{"formula": "monoclinic BiAg3Se4", "sg": "C2/m, #12", "xc": "r²SCAN", "lowest antisite pair formation energy [eV]": 0.50}
{"formula": "tetragonal SnAlAgSe4", "sg": "I-4, #82", "case": "elements: metals", "xc": "r2SCAN+rVV10", "lowest antisite pair formation energy [eV]": 0.21}
{"formula": "orthorhombic InNd2Te", "sg": "Cmcm, #63", "xc": "r2SCAN+rVV10", "lowest antisite pair formation energy [eV]": 0.78}
{"formula": "tetragonal Zn3Pt4Mn", "sg": "I4/mmm, #139", "xc": "r²SCAN", "lowest antisite pair formation energy [eV]": 0.07}